Computed values

compound, case, method, remark, result
amorphous In-Ga-Zn oxide (In:Ga:Zn = 1:2:1), "O atom (bonded to 1 In, 2 Ga and 1 Zn; 3.57 Å from the defect) at an O vacancy (charge +2; the missing O was bonded to 3 Ga; nearest metals Ga at 2.0 Å, Ga at 2.1 Å, Ga at 2.2 Å, Zn at 2.7 Å and Zn at 3.1 Å)", r2SCAN meta-GGA, "such values missed their lab check; a learned potential made the glass; the sign means little, as η is near 1", ¹⁷O QCC (C_Q) -1.68 MHz; EFG asymmetry parameter η 0.93
a-InGaZnO4 at a low density of 5.24 g/cm³, "O atom (bonded to 2 In and 1 Zn; 3.17 Å from the defect) at interstitial H (charge -1; as H on metal; nearest metals Ga at 1.6 Å, Zn at 2.4 Å, Zn at 2.4 Å, Zn at 2.8 Å and In at 3.0 Å)", HSE06 on r²SCAN geometries, such values missed their lab check; a learned potential made the glass; usually not the lowest form at this charge, ¹⁷O QCC (C_Q) 4.58 MHz
amorphous Ga-Zn-O with Ga:Zn = 1:5, "O atom (bonded to 5 Zn at 1.92 to 2.31 Å), pristine structure from quench run 2", r²SCAN with semicore states, such values missed their lab check; a learned potential made the glass, ¹⁷O QCC (C_Q) -1.62 MHz
a-In–Ga–Zn–O with cation ratio In:Ga:Zn = 2:1:2, "O atom (bonded to 1 In and 3 Zn; 3.73 Å from the defect) at interstitial H (charge +1; as a hydroxyl; nearest metals Ga at 2.3 Å, Ga at 2.3 Å, Zn at 2.7 Å, In at 2.8 Å and Zn at 3.0 Å)", r2SCAN meta-GGA, such values missed their lab check; a learned potential made the glass, ¹⁷O QCC (C_Q) -3.42 MHz; EFG asymmetry parameter η 0.37
a-In–Ga–Zn–O with cation ratio In:Ga:Zn = 3:1:2, "O atom (bonded to 1 In, 1 Ga and 1 Zn at 1.80 to 2.12 Å), pristine structure from quench run 7", HSE06 on r²SCAN geometries, such values missed their lab check; a learned potential made the glass, ¹⁷O QCC (C_Q) 5.30 MHz
amorphous In-Ga oxide (In:Ga = 1:2), "O atom (bonded to 2 In and 2 Ga; 3.04 Å from the defect) at interstitial H (charge +1; as a hydroxyl; nearest metals Ga at 2.3 Å, In at 2.5 Å, Ga at 2.7 Å, Ga at 2.8 Å and In at 3.1 Å)", r2SCAN meta-GGA, "such values missed their lab check; a learned potential made the glass; the sign means little, as η is near 1", ¹⁷O QCC (C_Q) 1.29 MHz; EFG asymmetry parameter η 0.91
a-In–Ga–Zn–O with cation ratio In:Ga:Zn = 2:1:1, "O atom (bonded to 2 In, 1 Ga and 1 Zn at 1.93 to 2.28 Å), pristine structure from quench run 4", HSE06 on r²SCAN geometries, such values missed their lab check; a learned potential made the glass, ¹⁷O QCC (C_Q) 2.69 MHz
a-In–Ga–Zn–O with cation ratio In:Ga:Zn = 3:1:1, "O atom (bonded to 2 In, 1 Ga and 1 Zn; 3.67 Å from the defect) at interstitial H (charge -1; as a hydroxyl; nearest metals In at 2.5 Å, Zn at 2.7 Å, In at 2.7 Å, In at 2.8 Å and Zn at 3.1 Å)", HSE06 on r²SCAN geometries, "such values missed their lab check; a learned potential made the glass; it may ionize in a larger cell; metals trap two of the electrons, and in HSE06 such forms are almost never as stable as charge +1", ¹⁷O QCC (C_Q) 2.07 MHz
amorphous In-Ga-Zn oxide (In:Ga:Zn = 2:2:1), "O atom (bonded to 2 In and 1 Zn; 3.31 Å from the defect) at interstitial H (charge -1; as a hydroxyl; nearest metals Zn at 2.5 Å, In at 2.7 Å, Zn at 2.7 Å, In at 3.0 Å and Ga at 3.1 Å)", LAK on r²SCAN geometries, "such values missed their lab check; a learned potential made the glass; metals trap two of the electrons, and in HSE06 such forms are almost never as stable as charge +1", ¹⁷O QCC (C_Q) 5.28 MHz
non-crystalline Ga2O3, "O atom (bonded to 3 Ga; 3.81 Å from the defect) at an O vacancy (charge 0; the missing O was bonded to 3 Ga; nearest metals Ga at 1.5 Å, Ga at 1.6 Å, Ga at 2.5 Å, Ga at 3.3 Å and Ga at 3.3 Å)", LAK on r²SCAN geometries, such values missed their lab check; a learned potential made the glass, ¹⁷O QCC (C_Q) 5.74 MHz
amorphous In-Ga-Zn oxide (In:Ga:Zn = 5:1:3), "O atom (neighbours Zn at 1.91 Å (which has 4 O), In at 2.07 Å (5 O), In at 2.18 Å (6 O); 2.35 Å from the defect) at an O vacancy holding one H (charge +1; as H on metal; the missing O was bonded to 2 In, 1 Ga and 1 Zn; nearest metals In at 2.0 Å, In at 2.2 Å, Zn at 2.5 Å, Ga at 2.8 Å and Zn at 3.6 Å)", HSE06 on r²SCAN geometries, such values missed their lab check; a learned potential made the glass; the structure isn't a minimum in HSE06, ¹⁷O QCC (C_Q) 3.53 MHz; EFG asymmetry parameter η 0.81
a-In–Ga–Zn–O with cation ratio In:Ga:Zn = 1:3:2, "O atom (bonded to 2 Ga and 2 Zn; 2.91 Å from the defect) at an O vacancy (charge 0; the missing O was bonded to 1 Ga and 3 Zn; nearest metals Zn at 1.4 Å, Ga at 1.6 Å, Zn at 2.0 Å, Zn at 2.0 Å and Ga at 3.1 Å)", r2SCAN meta-GGA, "such values missed their lab check; a learned potential made the glass; the sign means little, as η is near 1", ¹⁷O QCC (C_Q) 2.60 MHz; EFG asymmetry parameter η 0.94
amorphous In-Ga-Zn oxide (In:Ga:Zn = 5:1:6), "O atom (bonded to 4 Zn; 3.38 Å from the defect) at an O vacancy holding one H (charge +1; as H on metal; the missing O was bonded to 2 In and 2 Zn; nearest metals Zn at 2.0 Å, In at 2.3 Å, Zn at 2.4 Å, In at 2.5 Å and Zn at 2.9 Å)", HSE06 on r²SCAN geometries, such values missed their lab check; a learned potential made the glass, ¹⁷O QCC (C_Q) -3.55 MHz
non-crystalline In2O3, "O atom (neighbours In at 2.15 Å (which has 6 O), In at 2.18 Å (5 O), In at 2.24 Å (4 O), In at 2.42 Å (5 O); 2.91 Å from the defect) at an O vacancy holding one H (charge +1; as H on metal; the missing O was bonded to 3 In; nearest metals In at 1.9 Å, In at 2.0 Å, In at 2.9 Å, In at 3.6 Å and In at 3.7 Å)", r2SCAN meta-GGA, "such values missed their lab check; a learned potential made the glass; the sign means little, as η is near 1", ¹⁷O QCC (C_Q) 1.59 MHz; EFG asymmetry parameter η 0.92
amorphous In-Zn-O with In:Zn = 1:1, "O atom (bonded to 3 In and 1 Zn; 2.53 Å from the defect) at interstitial H (charge -1; as H on metal; nearest metals In at 1.8 Å, Zn at 1.9 Å, In at 2.5 Å, In at 2.8 Å and Zn at 2.8 Å)", LAK on r²SCAN geometries, such values missed their lab check; a learned potential made the glass; usually not the lowest form at this charge, ¹⁷O QCC (C_Q) 1.07 MHz
a-In–Ga–Zn–O with cation ratio In:Ga:Zn = 4:1:1, "O atom (bonded to 3 In at 2.07 to 2.16 Å), pristine structure from quench run 1", HSE06 on r²SCAN geometries, such values missed their lab check; a learned potential made the glass, ¹⁷O QCC (C_Q) 2.66 MHz